First-principles data

gaseous Ni(PF3), name: (trifluorophosphine)nickel by CCSD(T)//ωB97X-D3(BJ) (remark: not checked against measurements; spin-contaminated) → electron affinity (adiabatic) 0.67 eV, E(neutral) − E(anion) at the anion's equilibrium geometry 0.80 eV
SiO2(101) (α-cristobalite, single SiOH: 4.9 nm⁻²), surface O atom (bonded to H and Si, and to Zn of the adsorbate; 0.1 Å below the adsorbate-free surface's top heavy atom) beside the adsorbed product of the step Zn-O-H* + Hf(NMe2)4 → Zn-O-Hf(NMe2)3* + HNMe2 (earlier: ZnMe2 binds at O-H and loses Me as CH4, then H2O replaces the grafted group's Me with OH, releasing CH4), coverage 0.61 per nm² by r²SCAN+rVV10 (remark: the product may have lower forms) → d(O–H) 0.97 Å, d(O–Si) 1.66 Å, bond length between surface O and adsorbate Zn 2.17 Å
gas-phase dissociation Ru(chd)(CO)2 → Ru(chd)(CO) + CO, chd: 1,3-cyclohexadiene by ωB97M-V//ωB97X-D3(BJ) (remark: not checked against measurements) → BDE(0 K) 1.75 eV
bare W(110) slab, C atom (in C5MoO5; bonded to O and Mo, and to 3 W of the surface; C-O 1.31 Å, C-Mo 2.17 Å, C-surface W 2.20 to 2.32 Å) of the adsorbed product of the step Mo(CO)6 → Mo(CO)5* + CO*, coverage 0.88 per nm² by r²SCAN ΔSCF on r²SCAN+rVV10 geometries (remark: not checked against measurements; the product may have lower forms) → C 1s core-level shift (work function of the adsorbate-free surface added) with respect to C bound to O and Mo in gaseous molybdenum hexacarbonyl -3.91 eV, initial-state part of the C 1s shift (relative to C bonded to O and Mo in gaseous hexacarbonylmolybdenum, after adding the adsorbate-free surface's work function) -0.45 eV, final-state (screening) part of the C 1s shift (relative to C bonded to O and Mo in gaseous hexacarbonylmolybdenum, after adding the adsorbate-free surface's work function) -3.46 eV
S at the Σ11 (113)[1-10] symmetric tilt grain boundary in fcc Ir, substituting for Ir, 2.72 solute atoms per nm² by r²SCAN + Landauer transport (remark: this method missed its lab check on pure metals' clean boundaries; may not be converged) → excess specific resistance relative to the clean boundary 0.15 fΩ m², RA 0.434 fΩ m², ⟨R⟩, average electron reflection probability 46.9 %, specific Landauer conductance (per unit area) 1.081 ×10¹⁵ S/m²
aqueous half-reaction [Te(OH)6] + 2 H⁺ + 2 e⁻ ⇌ [TeO(OH)2(H2O)] + 2 H2O by DLPNO-CCSD(T)/CBS//B3LYP-D4 plus ωB97M-V/SMD solvation with no outer waters (remark: the same calculation in ωB97M-V/SMD missed its lab check; the method's mean absolute error on like measurements is 0.29 V) → standard electrode potential relative to the standard hydrogen electrode (SHE) 1.04 V
hydrogenated amorphous silicon nitride (SiN:H) with 20% H (modelled as Si44N62H26), reaction Si-N + CH3OH → Si-OCH3 + H-N of one molecule with one Si-N bond, at one 1.76 Å bond picked as typical, with the attacked Si bonded to 4 N, and the leaving N to 1 H and 2 Si at angles of 103° and 121° to the bond by rev-vdW-DF2 on r²SCAN+rVV10 geometries (remark: barely checked against measurements; the glass is a bond-switching model; other bonds change too; probably about 0.2 eV too low, to judge by coupled cluster on molecules; includes the molecule's move from another atom, where it may react more easily; the attacked bond doesn't fully break) → barrier to reaction from the molecule's energetically most favourable state beside the bond 1.58 eV
Al3Lu (space group Pm-3m), Lu vacancy by PBEsol + dilute-defect thermodynamics with r²SCAN vibrations (remark: the same calculation in r2SCAN missed its lab check on diffusion in compounds) → lg c_d at thermal equilibrium, 400 °C, stoichiometric material, c_d per lattice site -10.6, log10 c_eq (per lattice site) at 400 °C, Al-rich by 0.2 at.% -4.0, log10 c_eq (per lattice site) at 400 °C, Lu-rich by 0.2 at.% -18.5
Nb (space group Im-3m, No. 229), Bi at a substitutional site (Bi_Nb) by PBEsol + defect scattering theory → residual resistivity increase per at.% of defects, dilute limit 6.07 μΩ cm per at.%
third transition state in the aqueous cleavage of the Si-Si bond of SiH2-SiH2 in the ring SiH2(SiH2)5 (a cluster model of amorphous silicon) by OH⁻, 3 further explicit waters, etchant at 1 mol/L, associative path; at this point: H transfer by B3LYP-D4/C-PCM → interatomic distance r(Si-Si) for the bond to the departing group 4.091 Å, imaginary frequency magnitude 972 cm-1
O penetration into Cu(110), 1.8 O atoms/nm², from its most stable site up to 2.15 Å deep to that 2.15 to 4.3 Å deep by BEEF-vdW on rescaled rev-vdW-DF2 geometries → overall ΔE‡ (no ZPE correction) 0.61 eV
the reaction CHC(O)CHCC(C)CC* → CCC(C)CCHC(C)O* + H* on Ru(10-11) by harmonic transition-state theory on r²SCAN+rVV10//rev-vdW-DF2 (remark: the same calculation in rev-vdW-DF2 missed its lab check on barriers) → base-10 logarithm of the forward reaction rate constant in s⁻¹ at 200 °C 7.9, base-10 logarithm of the forward reaction rate constant in s⁻¹ at 300 °C 9.1, base-10 logarithm of the forward reaction rate constant in s⁻¹ at 400 °C 9.9, log₁₀(k_−1/s⁻¹), reverse step, per site with θ = 1 for each reacting adsorbate, T = 300 °C 5.5
one Ca atom on substrate-free graphene with a complex of one C vacancy and 3 N substitutionals on its rim sites, where it lands, in a periodic sheet of 71 atoms by r²SCAN+rVV10 → work function on the side with the atom 2.43 eV
CCN on the Si-terminated (111) surface of C54-phase TiSi2 by rev-vdW-DF2 (remark: this method missed its lab check; the surface itself rearranges) → ΔE_form with CH4, NH3 and H2 gases as the energy reference 3.40 eV
otherwise H-covered Si(001)-2×1, with one Ga atom in the nearest like top site that isn't bonded to the site, reaction Cl* + H* → HCl(g) (recombinative desorption) at the two atoms of one dimer (Si-Cl and Si-H), no H on Ga, 2.36 nm² cell by r²SCAN+rVV10 (remark: the saddle may be that of another motion) → E_ZPE(TS) − E_ZPE(initial state) -0.06 eV
SiF3-OSiH3 cluster model of SiO2 at the second transition state of Si–O cleavage by F⁻(aq), 3 further explicit waters, etchant at 1 mol/L, associative path; at this point: Si-O forms by ωB97M-V/SMD//B3LYP-D4 → Si-O Wiberg bond order (bond to the leaving group) 0.64, charge of the central Si in Knizia's intrinsic atomic orbital scheme 2.03 e, leaving-oxygen IAO charge -1.01 e, Wiberg bond order (WBO) of the forming silicon–oxygen bond 0.06
hexagonal BN, B vacancy defect (Vac_B), at the measured lattice, charge -3, atom: B with 4 N at 1.50 to 1.66 Å, 2.9 Å from the defect by PBEsol ΔSCF on r²SCAN geometries (remark: such values missed their lab check, which had only other elements) → B 1s BE shift vs. pristine crystal -2.46 eV
decomposition of chemisorbed or physisorbed CNH2 to surface-bound CNH and H on Al/Sc-terminated Al3Sc(111) by optB88-vdW//rev-vdW-DF2 (remark: not checked against measurements) → reaction energy relative to isolated adsorbed species, without coadsorbate interactions -0.15 eV
Gd in place of Hf paired with a vacancy of O at the 180° domain wall on (010) in polar orthorhombic (Pca21) HfO2, with the tetragonal pattern reversed and the polar layers in register, which is locally Pbca, charge +1, defect at (0, 0, 0) and (0.25, -0.25, -0.25) of the non-polar parent's cell, 3-fold O site, one defect per 53 Å² of wall by PBEsol on r²SCAN+rVV10 geometries (remark: not checked against measurements; the defect partly reverses its neighbours; the defect changes its form as the wall passes; a layer can be half reversed, so the wall's places are only nominal; the defect's form is only metastable; uncorrected for its images' field, which can attract the wall) → E_b to the domain wall (positive if attractive) -0.055 eV
TiAl3 (space group I4/mmm, No. 139), Ti-on-Al antisite (Ti_Al), the 2b Al site, D022 structure by RPBE + dilute-defect thermodynamics (remark: not checked against measurements) → low-T effective defect formation energy, E_f^eff, for the on-stoichiometry crystal 1.20 eV
amorphous In-Ga-Zn oxide (In:Ga:Zn = 3:1:2), O atom (neighbours Ga at 1.90 Å (which has 4 O), Zn at 2.11 Å (4 O), In at 2.25 Å (5 O), In at 2.26 Å (6 O); 2.52 Å from the defect) at an O vacancy holding one H (charge -1; as H on metal; the missing O was bonded to 2 In, 1 Ga and 1 Zn; nearest metals Zn at 1.9 Å, Ga at 2.0 Å, In at 2.1 Å, In at 2.4 Å and Ga at 3.4 Å) by r²SCAN (remark: not checked against measurements; a learned potential made the glass; it may ionize in a larger cell; metals trap two of the electrons, and in HSE06 such forms are almost never as stable as charge +1; without the cell's charged background, about 0.2 eV higher per unit of positive charge; with the core hole its sign may differ) → initial-state O 1s core-level binding energy shift relative to the O average in the defect-free film 0.83 eV, change in the atom's initial-state O 1s binding energy on introducing the defect 0.51 eV
isolated Au adatom on the clean (010) surface of NiSi (space group Pnma, shortest axis b) by r²SCAN+rVV10 (remark: the thin slab distorts; the surface is metastable, as it has a lower form) → d_min(adatom–Si) at the lowest-energy adsorption site 2.38 Å, elevation above the unadsorbed surface's outermost atom at the energetically lowest site 1.13 Å, Bader charge at the most stable site -0.68 e, adatom local spin magnetic moment, magnitude, by Hirshfeld analysis at the energetically most favourable site 0.00 Bohr magnetons
gas-phase dissociative ionization e⁻ + GaMe(AsH3) → Ga(AsH3) + CH3⁺ + 2 e⁻ by CCSD(T)//ωB97X-D3(BJ) (remark: not checked against measurements) → reaction threshold energy from thermochemistry at 0 K 12.44 eV
Ga-Zn-O in the amorphous phase (Ga:Zn at. ratio 1:5), O atom (bonded to 1 Ga and 3 Zn at 1.88 to 2.11 Å), defect-free, quenched sample 1 by HSE06 on r²SCAN geometries (remark: such values missed their lab check; a learned potential made the glass; the sign means little, as η is near 1) → ¹⁷O QCC (C_Q) -3.00 MHz